Computed values

With r2SCANh, we obtain for Ba2Sr2GeTe2 (space group #43) a theoretical band gap of 1.47 eV.
Calculations on Tl8Mo3O20(SeO4) (space group #1) with r²SCAN yield a formation energy of -1.19 eV/atom.
With r2SCAN+rVV10, we obtain for the Li2HfCl6(0001) surface (space group #162) a semilocal ionisation energy of 8.49 eV and a semilocal electron affinity of 4.34 eV.
Calculations on RbReF6 (space group #148) with r²SCAN yield a volume of 16.0 Å³/atom.
With derived from HSE06, and from the study of self-trapping (r2SCAN+rVV10, with the carrier's self-interaction removed), with any spin-orbit correction, we obtain for Na2SbOF5 (space group #31) a theoretical band gap, with any spin-orbit shift, less the depth of the self-trapped hole's level of 1.68 eV.
With r2SCAN+rVV10, we obtain for RaTe (space group #225) a shear modulus of 17 GPa and a Young's modulus of 43 GPa.
Calculations on TiMnAs (space group #62) with r²SCAN yield a volume of 14.6 Å³/atom.
With HSE06, we obtain for Mn2As2O7 (space group #15) a theoretical band gap of 3.35 eV.